First-principles data

[Zr(C7H5O2)(OH)3(H2O)2](aq), octahedral, singlet, ligand bound by 1 carboxyl O; ligand, in any protonation state: benzoate / B3LYP-D4/C-PCM with 12 explicit outer waters / average Zr–O bond distance for coordinated carboxy groups: 2.186 Å / average zirconium–hydroxide bond distance: 2.000 Å / mean Zr–O(aqua) distance: 2.323 Å / number of solute–H···OH₂ hydrogen bonds to the outer waters: 6 / number of H-bonds accepted from outer-shell waters: 5